When ZrSn3O8 (P2/m) (temperature: 300) is calculated with DFT-r2SCAN, the phonon thermal conductivity κph in the direction where it is highest, from the Boltzmann equation with r2SCAN at 300 K is 40.39 W/(m K), the κL (avg., isotopically pure, 300 K, r2SCAN-BTE) is 31.92 W/(m K), the 4-phonon to total scattering rate ratio for heat-carrying modes (phonon BTE, r2SCAN, 300 K) is 3.0 %, the thermal-conductivity-weighted median phonon mean free path at 300 K from r2SCAN BTE calculations is 67.6 nm, the lattice thermal conductivity κa at 300 K from r2SCAN BTE calculations is 25.29 W/(m K) and the r2SCAN lattice thermal conductivity κL in the b direction at 300 K from the phonon Boltzmann equation is 40.39 W/(m K).